Computed values

Formula	Space group	Theory	Remark	Result
ordered Hg0.5Zn0.5Se	Pna2_1	r2SCAN+rVV10	-	maximum phonon wavenumber 234 cm⁻¹; highest LO phonon frequency at Γ 234 cm⁻¹; DOS-weighted average phonon frequency ωav 128 cm⁻¹; first-moment Debye temperature 246 K; largest phonon band gap 12 cm⁻¹; zero-point vibrational energy (ZPVE) 23.9 meV atom⁻¹
BeGeAs2	I-42d	DFT-r2SCAN	-	maximum phonon wavenumber 546 cm⁻¹; highest LO phonon frequency at Γ 546 cm⁻¹; DOS-weighted average phonon frequency ωav 264 cm⁻¹; first-moment Debye temperature 506 K; largest phonon band gap 194 cm⁻¹; zero-point vibrational energy (ZPVE) 49.1 meV atom⁻¹
Cs2CdV2O6Cl2	Cm	DFT-r2SCAN	-	maximum phonon wavenumber 1026 cm⁻¹; highest LO phonon frequency at Γ 1017 cm⁻¹; DOS-weighted average phonon frequency ωav 292 cm⁻¹; first-moment Debye temperature 559 K; largest phonon band gap 157 cm⁻¹; zero-point vibrational energy (ZPVE) 54.2 meV atom⁻¹
GdRuO4	C2/c	DFT-r2SCAN	-	maximum phonon wavenumber 761 cm⁻¹; DOS-weighted average phonon frequency ωav 351 cm⁻¹; first-moment Debye temperature 674 K; largest phonon band gap 0 cm⁻¹; zero-point vibrational energy (ZPVE) 65.3 meV atom⁻¹; mass-specific isochoric heat capacity at 298 K 0.358 J/(g K)
Ti5AlSb2	I4/mcm	DFT-r2SCAN	-	maximum phonon wavenumber 442 cm⁻¹; DOS-weighted average phonon frequency ωav 206 cm⁻¹; first-moment Debye temperature 395 K; largest phonon band gap 0 cm⁻¹; zero-point vibrational energy (ZPVE) 38.3 meV atom⁻¹; mass-specific isochoric heat capacity at 298 K 0.357 J/(g K)
NASICON-type TlTi2(PO4)3	-	DFT-r2SCAN	-	maximum phonon wavenumber 1218 cm⁻¹; DOS-weighted average phonon frequency ωav 477 cm⁻¹; first-moment Debye temperature 915 K; largest phonon band gap 309 cm⁻¹; zero-point vibrational energy (ZPVE) 88.7 meV atom⁻¹; mass-specific isochoric heat capacity at 298 K 0.508 J/(g K)
EuZnSbF	P4/nmm	DFT-r2SCAN	may be too low, without LO-TO splitting	maximum phonon wavenumber 271 cm⁻¹
AlV3O9	C2/c	DFT-r2SCAN	-	maximum phonon wavenumber 1067 cm⁻¹; highest LO phonon frequency at Γ 1067 cm⁻¹; DOS-weighted average phonon frequency ωav 432 cm⁻¹; first-moment Debye temperature 829 K; largest phonon band gap 104 cm⁻¹; zero-point vibrational energy (ZPVE) 80.4 meV atom⁻¹
LuTa3O9	Pnma	DFT-r2SCAN	-	maximum phonon wavenumber 932 cm⁻¹; highest LO phonon frequency at Γ 932 cm⁻¹; DOS-weighted average phonon frequency ωav 378 cm⁻¹; first-moment Debye temperature 725 K; largest phonon band gap 0 cm⁻¹; zero-point vibrational energy (ZPVE) 70.3 meV atom⁻¹
Ca5Bi3F	I4/mcm	r2SCAN+rVV10	-	maximum phonon wavenumber 316 cm⁻¹; highest LO phonon frequency at Γ 314 cm⁻¹; DOS-weighted average phonon frequency ωav 138 cm⁻¹; first-moment Debye temperature 264 K; largest phonon band gap 39 cm⁻¹; zero-point vibrational energy (ZPVE) 25.6 meV atom⁻¹
Rb2TeSe4	C2/m	r2SCAN+rVV10	-	maximum phonon wavenumber 257 cm⁻¹; DOS-weighted average phonon frequency ωav 103 cm⁻¹; first-moment Debye temperature 198 K; largest phonon band gap 87 cm⁻¹; zero-point vibrational energy (ZPVE) 19.2 meV atom⁻¹; mass-specific isochoric heat capacity at 298 K 0.277 J/(g K)
CaGaAs	Pnma	DFT-r2SCAN	has imaginary modes; may be too low, without LO-TO splitting	maximum phonon wavenumber 245 cm⁻¹